Calculated properties

Q: What does HSE give for Hf₄Ti₂SiGe₃ (space group Amm2) (under uniaxial strain of +2.4% in the [100] direction)?
A: The mean density of states in a window of roughly ±0.2 eV centred on E_F is 0.586 states/eV per atom, the E_strain is 6.010 meV per atom and the σ (uniaxial, tension positive) is 4.348 GPa.

Q: What does DFT-LDA give for Al₂Ga₂N₃As (space group P3m1) (under uniaxial strain of -1.2% in the [0001] direction)?
A: The mean density of states in a window of roughly ±0.2 eV centred on E_F is 0.098 states/eV per atom.

Q: What does HSE give for TiV₂Ga₃ (space group Cmmm)?
A: The mean density of states in a window of roughly ±0.2 eV centred on E_F is 0.307 states/eV per atom, the Hill shear modulus is 88.34 GPa, the polycrystalline Young's modulus (Hill) is 221.6 GPa, the isotropic Poisson ratio (VRH) is 0.254, the polycrystalline longitudinal sound velocity is 6.202 km/s and the aggregate shear-wave velocity V_S is 3.562 km/s.

Task: estimate the rev-vdW-DF2 result for VTe₃ (space group Cmcm) (at 1 GPa).
Answer: mean density of states in a window of roughly ±0.2 eV centred on E_F 0.529 states/eV per atom

Task: estimate the GGA-PBEsol result for Sc₂Bi₂TeSe (space group P4mm) ((100) plane strained biaxially by +1%).
Answer: mean density of states in a window of roughly ±0.2 eV centred on E_F 0.165 states/eV per atom, E_strain 0.938 meV per atom and average in-plane normal stress (+ tensile, − compressive) 0.730 GPa

Q: What does rev-vdW-DF2 give for ZrPt₂Se₄Te₂ (space group Cm)?
A: The mean density of states in a window of roughly ±0.2 eV centred on E_F is 0.249 states/eV per atom.

Q: What does r²SCAN give for Sn₄B₂TeSe (space group P-6m2)?
A: The mean density of states in a window of roughly ±0.2 eV centred on E_F is 0.318 states/eV per atom.

Q: What does r²SCAN give for NbSi₄C₅ (space group R3m)?
A: The mean density of states in a window of roughly ±0.2 eV centred on E_F is 0.235 states/eV per atom.

Task: estimate the PBEsol+SOC result for PrRhSi (space group P4/nmm).
Answer: mean density of states in a window of roughly ±0.2 eV centred on E_F 2.111 states/eV per atom, maximum atom-resolved spin moment 1.942 μ_B and highest atom-resolved orbital moment m_L in absolute value 1.494 μ_B

Q: What does HSE give for Pd₅Ag (space group C2/m) ((001) plane strained biaxially by -1%)?
A: The mean density of states in a window of roughly ±0.2 eV centred on E_F is 1.126 states/eV per atom.

Q: What does r²SCAN give for V4PbC2As (space group P-6m2)?
A: The mean density of states in a window of roughly ±0.2 eV centred on E_F is 0.687 states/eV per atom, the Hill shear modulus is 87.53 GPa, the polycrystalline Young's modulus (Hill) is 223.4 GPa, the elastic constant C11 is 284.0 GPa, the elastic constant C12 is 98.73 GPa and the elastic constant C13 is 113.4 GPa.

Task: estimate the LAK result for K2BaIrO5 (space group Immm) (+1% biaxial strain in the (001) plane).
Answer: mean density of states in a window of roughly ±0.2 eV centred on E_F 0.688 states/eV per atom

Task: estimate the r²SCAN result for tetragonal Sr₂FeMoO₆ (space group I4/m).
Answer: mean density of states in a window of roughly ±0.2 eV centred on E_F 0.175 states/eV per atom, spin polarization ratio near the Fermi energy -100 % and maximum atom-resolved spin moment 3.912 μ_B

Q: What does GGA-PBEsol give for NbAg3 (space group P4/nmm) (on the lattice of HfAg3)?
A: The mean density of states in a window of roughly ±0.2 eV centred on E_F is 0.528 states/eV per atom.

Q: What does DFT-LDA give for HgAl₈ (space group I4/mmm) (remark: doubtful)?
A: The mean density of states in a window of roughly ±0.2 eV centred on E_F is 0.323 states/eV per atom.

Q: What does TM give for ScPd₅In₂ (space group I4/mmm)?
A: The mean density of states in a window of roughly ±0.2 eV centred on E_F is 0.327 states/eV per atom.

Task: estimate the TPSS result for TiCo₃ (space group Fm-3m).
Answer: mean density of states in a window of roughly ±0.2 eV centred on E_F 1.469 states/eV per atom, average v_F 1.980 10⁵ m/s, spin polarization ratio near the Fermi energy -52.15 % and maximum atom-resolved spin moment 1.824 μ_B

Task: estimate the v2-sregTM result for LaNi4Si (space group Cmmm) (on the lattice of LaNi4Co).
Answer: mean density of states in a window of roughly ±0.2 eV centred on E_F 0.634 states/eV per atom

Task: estimate the r²SCAN result for CaAu₂Sn₇ (space group I4/mmm) (under uniaxial strain of +0.75% in the [001] direction).
Answer: mean density of states in a window of roughly ±0.2 eV centred on E_F 0.411 states/eV per atom, E_strain 0.074 meV per atom and σ (uniaxial, tension positive) 0.293 GPa

Task: estimate the DFT-LDA result for CuSn (space group P6/mmm) (remark: doubtful).
Answer: mean density of states in a window of roughly ±0.2 eV centred on E_F 0.379 states/eV per atom

Task: estimate the GGA-PBEsol result for HfTiSi₄ (space group F222) ((001) plane strained biaxially by -1.2%).
Answer: mean density of states in a window of roughly ±0.2 eV centred on E_F 0.342 states/eV per atom and average in-plane normal stress (+ tensile, − compressive) -4.441 GPa

Task: estimate the GGA-PBEsol result for Hf₃NbCN₃ (space group Amm2) ((001) plane strained biaxially by -1.5%).
Answer: mean density of states in a window of roughly ±0.2 eV centred on E_F 0.288 states/eV per atom, E_strain 11.86 meV per atom and average in-plane normal stress (+ tensile, − compressive) -11.45 GPa

Task: estimate the WC result for LaTiPt₂Ge₂ (space group P-3m1) (lattice fixed to that of LaTiNi₂Ge₂).
Answer: mean density of states in a window of roughly ±0.2 eV centred on E_F 0.574 states/eV per atom

Task: estimate the WC result for CaCoSb₂ (space group P4/nmm) (at 6 GPa).
Answer: mean density of states in a window of roughly ±0.2 eV centred on E_F 0.534 states/eV per atom, spin polarization ratio near the Fermi energy 10.16 % and maximum atom-resolved spin moment 0.569 μ_B

Q: What does GGA-PBEsol give for NiAs-type PtSb (space group P63/mmc)?
A: The mean density of states in a window of roughly ±0.2 eV centred on E_F is 0.455 states/eV per atom, the average v_F is 7.650 10⁵ m/s, the Hill shear modulus is 35.04 GPa, the polycrystalline Young's modulus (Hill) is 97.11 GPa, the elastic constant C11 is 182.7 GPa and the elastic constant C12 is 125.3 GPa.

Task: estimate the r²SCAN result for V₃Zn (space group Pm-3m) (lattice fixed to that of V₃Ag).
Answer: mean density of states in a window of roughly ±0.2 eV centred on E_F 0.808 states/eV per atom, average v_F 3.169 10⁵ m/s, spin polarization ratio near the Fermi energy -7.56 % and maximum atom-resolved spin moment 0.540 μ_B

Q: What does vdW-DF3-opt2 give for L12 AuCu₃ (strained +2.4% in shear between [001] and [110])?
A: The mean density of states in a window of roughly ±0.2 eV centred on E_F is 0.295 states/eV per atom, the average v_F is 8.590 10⁵ m/s, the E_strain is 1.076 meV per atom and the τ_shear is 1.474 GPa.

Task: estimate the WC result for Cr₃FeAl₄ (space group P4/mmm) (remark: not the ground state).
Answer: mean density of states in a window of roughly ±0.2 eV centred on E_F 0.746 states/eV per atom, spin polarization ratio near the Fermi energy -50.57 % and maximum atom-resolved spin moment 2.521 μ_B

Q: What does GGA-PBEsol give for FeIr₂Co (space group Pmmn)?
A: The mean density of states in a window of roughly ±0.2 eV centred on E_F is 1.259 states/eV per atom, the spin polarization ratio near the Fermi energy is 25.93 % and the maximum atom-resolved spin moment is 1.898 μ_B.

Q: What does N12 give for USbS (space group I4/mmm)?
A: The mean density of states in a window of roughly ±0.2 eV centred on E_F is 1.751 states/eV per atom, the spin polarization ratio near the Fermi energy is 80.95 % and the maximum atom-resolved spin moment is 2.503 μ_B.

Task: estimate the LDA (VWN) result for Mg₄GaPb₅ (space group P4/mmm).
Answer: mean density of states in a window of roughly ±0.2 eV centred on E_F 0.440 states/eV per atom

Q: What does r²SCAN give for NbWCN (space group Pm) ((001)-plane biaxial strain: -1.5%, cell clamped out of plane)?
A: The mean density of states in a window of roughly ±0.2 eV centred on E_F is 0.271 states/eV per atom and the average in-plane normal stress (+ tensile, − compressive) is -7.841 GPa.